Computed values

[PBEsol] Al3Zr (I4/mmm), antisite disorder, D023 structure, long-range order parameter 0.00, where 1 is ordered and 0 random (remark: the lattice partly rebuilt itself on relaxing; a cell changed shape, which a film might not allow): density of states at the Fermi level = 0.52 states/(eV atom), energy above the perfect crystal = 0.292 eV/atom
[PBEsol + non-self-consistent spin-orbit coupling on rescaled r2SCAN geometries] Ir (Fm-3m), free-standing 1.09 nm thick (110) film, 8 atomic layers, with 9.5 N atoms/nm² adsorbed in an ordered layer on the top face: density of states at the Fermi level (per atom of the conductor) = 1.14 states/(eV atom)